{"compound": "HfNi₄Cu", "space_group": "No. 216", "method": "MACE-MPA-0 (machine-learned potential)", "G_Hill [GPa]": 79.50, "modulus of elasticity (Hill average) [GPa]": 209.2, "single-crystal elastic constant C11 [GPa]": 273.9, "single-crystal elastic constant C12 [GPa]": 147.4, "single-crystal elastic constant C44 [GPa]": 92.62, "Hill-averaged Poisson ratio": 0.316}
{"compound": "SrIrFeB2", "space_group": "I-4m2", "method": "PBEsol", "net magnetization [Bohr magnetons per atom]": 0.09}
{"compound": "ScCu2O4", "space_group": "I41/a", "method": "MACE-MPA-0 (machine-learned potential)", "G_Hill [GPa]": 62.15, "modulus of elasticity (Hill average) [GPa]": 166.0, "single-crystal elastic constant C11 [GPa]": 256.1, "single-crystal elastic constant C12 [GPa]": 123.1, "single-crystal elastic constant C13 [GPa]": 108.0, "single-crystal elastic constant C33 [GPa]": 330.6}
{"compound": "Ta2P3", "space_group": "P-6m2", "system": "on the lattice of Mo2P3", "method": "PET-MAD-S 1.6 (machine-learned potential)", "remark": "without LO-TO splitting", "highest phonon wavenumber at q = 0 (without LO–TO splitting) [cm⁻¹]": 637}
{"compound": "Ba2Br5", "space_group": "Ibam", "method": "PBEsol", "remark": "without LO-TO splitting", "highest phonon wavenumber at q = 0 (without LO–TO splitting) [cm⁻¹]": 156}
{"compound": "Cs₂MoCl₅", "space_group": "No. 123", "method": "HISS", "remark": "not the ground state", "G_Hill [GPa]": 7.72, "modulus of elasticity (Hill average) [GPa]": 19.19, "single-crystal elastic constant C11 [GPa]": 18.65, "single-crystal elastic constant C12 [GPa]": 2.49, "single-crystal elastic constant C13 [GPa]": 6.13, "single-crystal elastic constant C33 [GPa]": 65.36}
{"compound": "Ti₂V₃S₄Se₆", "space_group": "No. 156", "method": "rVV10", "enthalpy of formation [eV per atom]": -0.95}
{"compound": "ordered Sc₀.₅In₀.₅N", "space_group": "No. 12", "method": "PBEsol", "me* [m_0]": 0.44}
{"compound": "Ca₃CoC₄", "space_group": "No. 12", "system": "+0.5% biaxial strain in the (100) plane", "method": "PET-OMat-S (machine-learned potential)", "remark": "doubtful: it relaxed to a cell whose proportions differ from the given one's by over 8%", "V/N [Å³/atom]": 15.6}
{"compound": "CaHf₂Pt₂", "space_group": "No. 139", "method": "rVV10", "V/N [Å³/atom]": 23.5}
{"compound": "BePb₃S₄", "space_group": "No. 12", "method": "PET-OMat-S (machine-learned potential)", "lowest zone-center optical phonon frequency (negative if imaginary) [cm⁻¹]": 30.92}
{"compound": "La₂Mn₂O₃Te₂", "space_group": "No. 139", "system": "-2.4% biaxial strain in the (100) plane, other dimensions held", "method": "HSE06", "⟨dNN⟩ [angstrom]": 2.381, "shortest La–X distance (X in the first shell) [angstrom]": 2.357, "distance from lanthanum to the furthest atom in its first coordination sphere [angstrom]": 2.390}
{"compound": "ScHfIrRh", "space_group": "No. 216", "method": "BLYP+SOC", "enthalpy of formation [eV per atom]": -1.07}
{"compound": "CsAgHfF₆", "space_group": "No. 149", "method": "HSE06", "V/N [Å³/atom]": 22.7}
{"compound": "Y₃InN", "space_group": "No. 221", "system": "on the lattice of Sc3InN", "method": "MACE-MPA-0 (machine-learned potential)", "remark": "without LO-TO splitting", "highest phonon wavenumber at q = 0 (without LO–TO splitting) [cm⁻¹]": 497}
{"compound": "ordered InSb₀.₇₅P₀.₂₅", "space_group": "No. 8", "system": "-1% uniaxial strain along [001]", "method": "SevenNet-l3i5 (machine-learned potential)", "energy relative to the unstrained structure [meV per atom]": 0.486, "applied uniaxial stress (σ > 0 for tension) [GPa]": -0.447}